First-principles data

We ran r²SCAN on r²SCAN+rVV10 geometries on a surface Ir atom (bonded to 9 Ir, and to Si of the adsorbate; level with the adsorbate-free surface's top heavy atom; one of 2 alike) beside reacted SiBr4 (split into Br2Si (on Ir) and 2 × Br (on Ir)) on clean Ir(111) (coverage 0.98 × 10¹⁴ cm⁻²) (remark: other products may be lower) and found that its ground-state partial charge on Ir from Bader analysis is -0.46 e and its q_Bader(Ir) with the core hole (hole charge included) is -0.57 e.
When one Ir atom on a free-standing trigonal-prismatic (1H) WS2 monolayer with two adjacent S top-bottom pairs missing (at its adsorption site) is calculated with r²SCAN+rVV10, the Bader charge on the Ir atom is -0.49 e, the atomic moment of iridium by Hirshfeld analysis is 0.61 μ_B, the total magnetic moment is 1 μ_B and the nearest-neighbor Ir–W distance is 2.44 Å.
When single Ir atom on freestanding 1H-MoTe2 monolayer with an Te divacancy formed by removing the top and bottom Te atoms of one column (at its adsorption site) is calculated with r²SCAN+rVV10, the Bader charge on the Ir atom is -0.74 e, the atomic moment of iridium by Hirshfeld analysis is 0.22 μ_B, the total magnetic moment is 1 μ_B and the nearest-neighbor Ir–Mo distance is 2.38 Å.
When one Ir atom on free-standing graphene with a single C vacancy under 4% biaxial tensile strain (at its adsorption site) is calculated with r²SCAN+rVV10, the Bader charge on the Ir atom is 0.49 e, the atomic moment of iridium by Hirshfeld analysis is 0.38 μ_B, the total magnetic moment is 1 μ_B and the nearest-neighbor Ir–C distance is 1.89 Å.
When amorphous Ta4N with one added Ir atom (relaxed from the largest voids, site-averaged) is calculated with DFT-r2SCAN (remark: a learned potential made the glass), the QTAIM charge of Ir at the equilibrium position is -1.99 e, the Bader volume of Ir at its equilibrium site is 21.9 Å^3, the magnetic moment of Ir at its equilibrium site is 0.0 μ_B and the shortest interatomic distance from Ir after relaxation is 2.51 Å.
When one Ir atom on unsupported 1H-MoS2 monolayer with three S columns removed around a single ring (at its adsorption site) is calculated with r²SCAN+rVV10, the Bader charge on the Ir atom is -0.65 e, the atomic moment of iridium by Hirshfeld analysis is 0.38 μ_B, the total magnetic moment is 1 μ_B and the nearest-neighbor Ir–Mo distance is 2.40 Å.